Task: estimate the r2SCAN meta-GGA result for La2Pt4CuAl3 in P-4m2.
Answer: states at the Fermi level 0.61 per eV per atom

Q: What does r²SCAN+rVV10 give for Y₃SiTe₂ in C2/c?
A: The states at the Fermi level is 0.31 per eV per atom.

Task: estimate the r²SCAN+rVV10 result for La₄N₃ in R-3m.
Answer: states at the Fermi level 0.35 per eV per atom

Task: estimate the r2SCAN meta-GGA result for YbRhIn₂ in Cmcm.
Answer: states at the Fermi level 0.75 per eV per atom

Task: estimate the r2SCAN meta-GGA result for Ru₂TiAl in P4/mmm.
Answer: states at the Fermi level 0.58 per eV per atom

Q: What does r2SCAN meta-GGA give for Sr₂Ca₃Ga₅Si₅ in P-6m2?
A: The states at the Fermi level is 0.40 per eV per atom.

Q: What does r2SCAN meta-GGA give for CaPd₃Al₅ in Cmcm?
A: The states at the Fermi level is 0.33 per eV per atom.

Task: estimate the r2SCAN meta-GGA result for MoMnFe₂ in F-43m.
Answer: states at the Fermi level 0.72 per eV per atom

Q: What does r²SCAN+U give for Eu₂ScMoO₆ in P2₁/c?
A: The states at the Fermi level is 0.96 per eV per atom.

Task: estimate the r2SCAN meta-GGA result for Ti4Ga2AlGe5 in I-4m2.
Answer: states at the Fermi level 0.46 per eV per atom

Task: estimate the r2SCAN meta-GGA result for Ni4AgZn5 in P4/mmm.
Answer: states at the Fermi level 0.32 per eV per atom

Q: What does r2SCAN meta-GGA give for Sc₄MgPdAl₂ in R-3m?
A: The states at the Fermi level is 0.44 per eV per atom.

Q: What does r2SCAN meta-GGA give for Mg2Pd9Bi in P4/mmm?
A: The states at the Fermi level is 0.81 per eV per atom.

Task: estimate the r2SCAN meta-GGA result for V₆ZnGa in Amm2.
Answer: states at the Fermi level 0.78 per eV per atom

Task: estimate the r2SCAN meta-GGA result for Fe₃CoAs₄ in Pm.
Answer: states at the Fermi level 0.34 per eV per atom

Task: estimate the r2SCAN meta-GGA result for TmNiGa₂ in Cmcm.
Answer: states at the Fermi level 0.35 per eV per atom